Calculated properties

Mn₂O₂₄P₆SbV₃ (No. 1) by r2SCAN+U → bulk modulus B 141 GPa
CaNi(AsO4)(OH) (P212121) by r2SCAN+U → magnitude of e²qQ/h at the Ni site 38.3 MHz, highest-frequency Ni NQR line 19.2 MHz, Vzz(H) 3.62 ×10²¹ V/m², hydrogen electric field gradient (EFG) asymmetry parameter 0.01, magnitude of e²qQ/h at the H site 0.250 MHz, highest-frequency H NQR line 0.188 MHz
Tl3WF7 (R3m) by r2SCAN+U shifted to the HSE06 gap → long-wavelength limit of the optical refractive index n∞ 1.88, electronic part of the relative permittivity (εel) 3.55, index of refraction n for 589 nm light 1.98, long-wavelength Δn 0.072, double refraction for 589 nm light 0.131, photon energy hν at the 1 per micron onset of direct absorption 2.17 eV
La₂MnNiSi₄ (No. 38) by r2SCAN meta-GGA → C11 168 GPa, C12 54.9 GPa, C13 75.3 GPa, C22 173 GPa, C23 63.8 GPa, C33 173 GPa